crystal  system  functional  remark  ²H QCC (C_Q) [MHz]  EFG asymmetry parameter η
InGaZnO4 (amorphous)  H atom (of a hydroxyl; nearest O at 0.965 and 2.32 Å; its O has Zn at 1.97 Å (which has 4 O), Zn at 2.05 Å (5 O)) at interstitial H (charge -1; as a hydroxyl; nearest metals Zn at 2.3 Å, Zn at 2.5 Å, Ga at 2.6 Å, Zn at 2.6 Å and Ga at 2.7 Å)  LAK on r2SCAN geometries  such values missed their lab check, which had only other elements; a learned potential made the glass; metals trap two of the electrons, and in HSE06 such forms are almost never as stable as charge +1  0.301  0.06